DFT results

Compound & Space group & Case & Theory & Result \\
\hline
tetragonal LaRh$_{2}$Ge$_{2}$ & I4/mmm & - & WC & average volume per atom 18 Å^3/atom \\
rhombohedral MgZnTe$_{2}$ & R3m & +1.5% biaxial strain parallel to (0001), zero out-of-plane strain & DD-r²SCANH & calculated bandgap 2.4 eV \\
BeBr2 & Ibam & - & HSE06+BSE & binding energy E$_{b}$ of the lowest-energy direct exciton 0.675 eV; n at 589 nm including e–h interaction 1.929 \\
monoclinic WMoGe$_{4}$ & C2/m & - & r²SCAN & formation energy per atom 0.0 eV/atom \\